Calculated properties

Crystal, Space group, System, Method, Result, observed
triclinic Br2CsMn2Sb, No. 2, -, r2SCAN+rVV10, net magnetization 0.00 μB per atom, -
tetragonal Li4O5Te, No. 87, -, AFQMC on cohesion (against r2SCAN), ΔE_coh (AFQMC − DFT) 0.02 eV atom⁻¹, -
orthorhombic BCr3Zn, No. 63, -, r2SCAN meta-GGA, ΔEf 0.18 eV atom⁻¹, -
tetragonal IrLaO5Y, No. 83, -, r2SCAN meta-GGA, volume 14.0 Å³ per atom, -
Hf6V2Ge, P-62m, -, r2SCAN meta-GGA, ΔEf -0.11 eV atom⁻¹, -
rhombohedral Bi2Cu4Se2Te3(0001) slab, No. 166, -, r2SCAN meta-GGA, work function φ 3.96 eV, -
Co3B, Cmcm, -, r2SCAN meta-GGA, G-modulus 107 GPa; Young's modulus 279 GPa, Co3B (amorphous): Young's modulus = 176.5 GPa (293 K)
Mg2(CH2O2N)(BO3), P21, (10-1) surface, r2SCAN+rVV10, surface energy 0.66 J/m2, -
orthorhombic Al2FeLu, No. 63, -, r2SCAN meta-GGA, calculated band gap Eg 0.00 eV, -
tetragonal O6RuTi2, No. 113, -, r2SCAN+U, G-modulus 109 GPa; Young's modulus 285 GPa, -
orthorhombic LiMg5Ni2O8, No. 71, -, r2SCAN+U, volume 9.1 Å³ per atom, -
triclinic Ag2BeLi2MgS8Si2, No. 1, -, r2SCANh, calculated smallest direct gap 4.22 eV; ρ 3.01 g/cm3, -
Ca5Zr3Ge6SiTeO28, P1, -, r2SCAN meta-GGA, ΔEf -2.63 eV atom⁻¹, -
orthorhombic SSe2Y3, No. 71, -, r2SCAN meta-GGA, G-modulus 41 GPa; Young's modulus 105 GPa, -
monoclinic Mg3O20Si5V7, No. 12, -, r2SCAN+U, energy change from FM to the most stable non-FM ordering -285 meV per magnetic atom, -
Ca2Ge, Fm-3m, -, r2SCAN meta-GGA, G-modulus 27 GPa; Young's modulus 66 GPa, -